First-principles data

harmonic transition-state theory on optB88-vdW//rev-vdW-DF2 run on CH2NH* → CHNH* + H* on the Si-terminated TaSi2(10-12) surface (remark: the same calculation in rev-vdW-DF2 missed its lab check on barriers) finished: log10 of the reverse rate coefficient in s⁻¹ per surface site at 300 °C, for unit coverages of the reacting species = 6.6, base-10 logarithm of the reactive sticking coefficient at 300 °C = 0.0
r2SCAN+rVV10 run on Ta(NtBu)(NEt2)3 adsorbed on fluorinated wurtzite ZnO(10-10), with 11.9 F per nm², coverage 0.50 per nm², intact (remark: the surface is metastable, as it has a lower form; a bond of the surface opens) finished: deformation energy of the surface = 2.33 eV, ΔE_def of the adsorbate = 1.88 eV, adsorbate-surface interaction energy E_int at the adsorbed geometry = -6.76 eV, Ec^nl contribution to E_ads = -1.14 eV
rev-vdW-DF2//r2SCAN+rVV10 run on β-Si3N4(0001) with 6.0 NH2 and 6.0 NH per nm², reaction N-H* + SiH3(NSi2H6) → N-SiH3* + disilazane (first ligand exchange), 1.50 nm² cell (remark: r2SCAN+rVV10 missed its lab check on barriers; a higher saddle may lie on the way; a lower path may exist) finished: activation energy from the adsorbed state = 0.94 eV, transition-state energy relative to the separated reactants = 0.54 eV, reverse activation energy from the adsorbed products = 1.01 eV, maximum uphill energy along the full pathway through desorption, from any state to any later one = 0.94 eV
LAK on r2SCAN geometries run on amorphous InGaZnO4 of low density (5.24 g/cm³), O atom (bonded to 2 In, 1 Ga and 1 Zn; 2.96 Å from the defect) at an O vacancy holding one H (charge -1; as H on metal; the missing O was bonded to 2 Ga and 1 Zn; nearest metals Zn at 1.5 Å, Ga at 1.7 Å, Ga at 2.1 Å, In at 3.3 Å and In at 3.8 Å) (remark: such values missed their lab check; a learned potential made the glass; metals trap two of the electrons, and in HSE06 such forms are almost never as stable as charge +1) finished: ¹⁷O C_Q = 1.61 MHz